First-principles data

[rev-vdW-DF2 on r2SCAN+rVV10 geometries] isolated Ru atom on a suspended pristine GaSe monolayer (remark: not checked against measurements): trans-sheet penetration energy barrier measured from the deepest adsorption or binding site = 3.77 eV
[B2GP-PLYP-D3(BJ)//ωB97X-D3(BJ)] gas-phase dissociation SiBr(NMe2)3 → SiBr(NMe2)2 + NMe2 (remark: not checked against measurements): bond dissociation energy D_0 = 4.15 eV
[optB88-vdW//rev-vdW-DF2] CoH(PF3)4(ads) on CoAl(110) with Al/Co termination (remark: the same calculation in rev-vdW-DF2 missed its lab check): adsorption energy ΔE_ads (exothermic negative) = -0.72 eV, formation energy (reference phases: Co(s), HF(g), PH3(g), H2(g)) = -8.93 eV
[rev-vdW-DF2//r2SCAN+rVV10] a-SiO2 with a surface OH coverage of 4.1 per nm², reaction Ru(PhEt)(Et-chd) → Ru(PhEt)* + Et-chd (Ru(PhEt)(Et-chd) = (1-ethyl-1,4-cyclohexadiene)(ethylbenzene)ruthenium) at a full inhibitor layer of bis(dimethylamino)dimethylsilane (bound by SiMe2(NMe2)2 + H* → SiC4H12N* + C2H7N; 2.1 per nm²), slab cell with a surface area of 1.45 nm² (remark: not checked against measurements; from a constrained structure, not a true saddle; one patch of a glass that a learned potential made; the slab has a lower form; the true top may be higher): ΔE‡ relative to the separated reactants = 2.40 eV, Ea from the adsorbed state = 3.19 eV, transition-state destabilization by the inhibitor (positive if raised), inhibited minus uninhibited surface at their respective best sites = 1.99 eV